First-principles data

Within r2SCAN+rVV10 on rescaled r2SCAN geometries, B trapped at a vacancy of Al in CuAl2 (I4/mcm) (B next to 4 Al and 4 Cu, including the vacancy's formation, B taken from B2H6 with release of H2, removed Al referred to the pure element) (remark: not checked against measurements) is found to have an E_sol (no ZPE) of 1.97 eV and an energy of solution corrected for zero-point vibrations using r2SCAN frequencies of 1.60 eV.
One NO molecule in a-SiO₂ (min.-energy site, 1 cell, d(center–nearest atom) = 3.19 Å in pristine glass, min. contact d(N···O) = 2.97 Å) was studied in rev-vdW-DF2 on r2SCAN+rVV10 geometries (remark: not checked against measurements; a learned potential made the glass; the search can miss sites where the gas takes an electron or reacts), where its dissolution energy (referenced to the free gas, negative if favorable) equals -0.31 eV.
Within DFT-r2SCAN, a Si substitutional on Al in RuAl (Pm3̄m, #221) (element-rich limits at μ_i = μ_i(pure element) or where a vacancy formation energy reaches zero, other compounds neglected) (remark: not checked against measurements) is found to have a defect formation energy of dissolved Si, Ru-rich chemical potentials, bulk Si reference of -1.82 eV and a defect formation energy of dissolved Si, Al-rich chemical potentials, bulk Si reference of -0.40 eV.